Calculated properties

Calculations on an O atom (bonded to 2 In and 2 Zn; 3.12 Å from the defect) at interstitial H (charge -1; as a hydroxyl; nearest metals In at 2.2 Å, Zn at 2.3 Å, Zn at 2.3 Å, Zn at 2.5 Å and Zn at 2.8 Å) in amorphous ternary oxide containing indium and zinc in a mole ratio of 1 to 1 with LAK on r2SCAN geometries (remark: such values missed their lab check; a learned potential made the glass; it may ionize in a larger cell; metals trap two of the electrons, and in HSE06 such forms are almost never as stable as charge +1) yield a ¹⁷O quadrupole coupling constant (C_Q) of 3.35 MHz.
Calculations on an O atom (bonded to 1 In and 2 Ga; 2.78 Å from the defect) at an O vacancy holding one H (charge -1; as H on metal; the missing O was bonded to 1 In, 2 Ga and 1 Zn; nearest metals In at 1.6 Å, Ga at 2.0 Å, Ga at 2.1 Å, Zn at 2.7 Å and Ga at 3.5 Å) in a-In–Ga–Zn–O with cation ratio In:Ga:Zn = 2:3:1 with HSE06 on r2SCAN geometries (remark: such values missed their lab check; a learned potential made the glass; it may ionize in a larger cell; metals trap two of the electrons, and in HSE06 such forms are almost never as stable as charge +1) yield a ¹⁷O quadrupole coupling constant (C_Q) of 4.65 MHz.
With r2SCAN, we obtain for an O atom (bonded to 4 In at 2.07 to 2.38 Å) in amorphous ternary oxide containing indium and zinc in a mole ratio of 5 to 1 (defect-free, quenched sample 4) (remark: such values missed their lab check; a learned potential made the glass) a ¹⁷O quadrupole coupling constant (C_Q) of 2.81 MHz and a quadrupolar asymmetry of 0.21.
Calculations on an O atom (bonded to 3 Ga at 1.84 to 2.08 Å) in amorphous ternary oxide containing gallium and zinc in a mole ratio of 1 to 2 (defect-free, quenched sample 5) with r2SCAN (remark: such values missed their lab check; a learned potential made the glass) yield a ¹⁷O quadrupole coupling constant (C_Q) of 4.82 MHz and a quadrupolar asymmetry of 0.71.
With r2SCAN, we obtain for an O atom (bonded to 3 In at 2.11 to 2.17 Å) in amorphous ternary oxide containing indium and gallium in a mole ratio of 3 to 1 (defect-free, quenched sample 6) (remark: such values missed their lab check; a learned potential made the glass) a ¹⁷O quadrupole coupling constant (C_Q) of 4.44 MHz and a quadrupolar asymmetry of 0.57.
Calculations on an O atom (bonded to 4 Ga at 1.96 to 2.19 Å) in amorphous ternary oxide containing indium and gallium in a mole ratio of 1 to 5 (defect-free, quenched sample 3) with HSE06 on r2SCAN geometries (remark: such values missed their lab check; a learned potential made the glass) yield a ¹⁷O quadrupole coupling constant (C_Q) of -2.12 MHz.
Calculations on an O atom (bonded to 2 In and 2 Zn; 3.32 Å from the defect) at an O vacancy holding one H (charge +1; as H on metal; the missing O was bonded to 3 In and 1 Zn; nearest metals Zn at 1.9 Å, In at 2.1 Å, In at 2.2 Å, In at 2.8 Å and Zn at 3.0 Å) in a-In–Ga–Zn–O with cation ratio In:Ga:Zn = 5:1:3 with HSE06 on r2SCAN geometries (remark: such values missed their lab check; a learned potential made the glass) yield a ¹⁷O quadrupole coupling constant (C_Q) of 2.64 MHz.
Calculations on an O atom (bonded to 2 In, 1 Ga and 1 Zn; 2.48 Å from the defect) at an O vacancy with one H 2.3 Å away (charge -1; as H on metal; the missing O was bonded to 2 In and 2 Ga; the metals nearest to the vacant site are In at 1.8 Å, Ga at 2.2 Å, In at 2.4 Å, Ga at 2.4 Å and In at 2.8 Å) in a-In–Ga–Zn–O with cation ratio In:Ga:Zn = 3:2:1 with LAK on r2SCAN geometries (remark: such values missed their lab check; a learned potential made the glass; metals trap two of the electrons, and in HSE06 such forms are almost never as stable as charge +1) yield a ¹⁷O quadrupole coupling constant (C_Q) of -3.11 MHz.
Calculations on an O atom (bonded to 2 In and 2 Zn; 3.61 Å from the defect) at an O vacancy (charge 0; the missing O was bonded to 3 In; nearest metals In at 1.7 Å, In at 2.3 Å, In at 2.5 Å, In at 3.0 Å and In at 3.2 Å) in amorphous In-Zn oxide (In:Zn = 2:1) with LAK on r2SCAN geometries (remark: such values missed their lab check; a learned potential made the glass; the structure isn't a minimum in HSE06; the sign means little, as η is near 1) yield a ¹⁷O quadrupole coupling constant (C_Q) of -1.68 MHz.
With LAK on r2SCAN geometries, we obtain for an O atom (bonded to 2 In and 2 Zn; 2.69 Å from the defect) at an O vacancy with two H 4.1 and 4.2 Å away (charge 0; as two H on metals; the missing O was bonded to 4 In; the metals nearest to the vacant site are In at 2.3 Å, In at 2.6 Å, In at 2.6 Å, In at 2.8 Å and Zn at 3.0 Å) in amorphous ternary oxide containing indium and zinc in a mole ratio of 1 to 2 (remark: such values missed their lab check; a learned potential made the glass) a ¹⁷O quadrupole coupling constant (C_Q) of 3.29 MHz.
Calculations on an O atom (bonded to 1 In and 2 Ga at 1.85 to 2.10 Å) (the lower in coupling of 2 such) in amorphous In-Ga oxide (In:Ga = 1:2) (defect-free, quenched sample 8) with r2SCAN (remark: such values missed their lab check; a learned potential made the glass) yield a ¹⁷O quadrupole coupling constant (C_Q) of 4.53 MHz and a quadrupolar asymmetry of 0.78.
Calculations on an O atom (neighbours Ga at 1.84 Å (which has 4 O), In at 2.18 Å (6 O), In at 2.26 Å (5 O); 2.58 Å from the defect) at interstitial H (charge -1; as H on metal; nearest metals Ga at 1.6 Å, In at 2.5 Å, In at 2.8 Å, In at 3.0 Å and Ga at 3.2 Å) in amorphous In-Ga oxide (In:Ga = 2:1) with HSE06 on r2SCAN geometries (remark: such values missed their lab check; a learned potential made the glass; usually not the lowest form at this charge) yield a ¹⁷O quadrupole coupling constant (C_Q) of 4.40 MHz and a quadrupolar asymmetry of 0.30.
Calculations on an O atom (bonded to 2 In and 1 Ga; 3.96 Å from the defect) at interstitial H (charge -1; as a hydroxyl; nearest metals Ga at 2.3 Å, Zn at 2.5 Å, Ga at 2.5 Å, Ga at 2.8 Å and Zn at 3.0 Å) in a-In–Ga–Zn–O with cation ratio In:Ga:Zn = 1:1:2 with r2SCAN (remark: such values missed their lab check; a learned potential made the glass; metals trap two of the electrons, and in HSE06 such forms are almost never as stable as charge +1; includes a lasting rearrangement of the glass) yield a ¹⁷O quadrupole coupling constant (C_Q) of 4.19 MHz and a quadrupolar asymmetry of 0.38.
Calculations on an O atom (bonded to 1 Ga and 3 Zn; 3.23 Å from the defect) at an O vacancy holding one H (charge +1; as H on metal; the missing O was bonded to 1 Ga and 2 Zn; nearest metals Zn at 1.7 Å, Zn at 2.0 Å, Ga at 2.9 Å, Ga at 3.0 Å and Ga at 3.4 Å) in amorphous Ga-Zn oxide (Ga:Zn = 1:1) with LAK on r2SCAN geometries (remark: such values missed their lab check; a learned potential made the glass) yield a ¹⁷O quadrupole coupling constant (C_Q) of 1.83 MHz.
Calculations on an O atom (bonded to 3 In; 3.36 Å from the defect) at interstitial H (charge +1; as a hydroxyl; nearest metals Ga at 2.4 Å, Ga at 2.7 Å, In at 2.8 Å, In at 2.8 Å and In at 2.8 Å) in amorphous ternary oxide containing indium and gallium in a mole ratio of 1 to 1 with r2SCAN (remark: such values missed their lab check; a learned potential made the glass) yield a ¹⁷O quadrupole coupling constant (C_Q) of 5.09 MHz and a quadrupolar asymmetry of 0.73.
Calculations on an O atom (bonded to 2 In and 1 Zn; to 3 In and 1 Zn without the defect; 2.39 Å from the defect) at an O vacancy (charge +2; the missing O was bonded to 3 In and 1 Zn; nearest metals In at 2.3 Å, In at 2.4 Å, In at 2.7 Å, Zn at 2.8 Å and Zn at 3.2 Å) in amorphous ternary oxide containing indium and zinc in a mole ratio of 1 to 5 with LAK on r2SCAN geometries (remark: such values missed their lab check; a learned potential made the glass) yield a ¹⁷O quadrupole coupling constant (C_Q) of 6.24 MHz.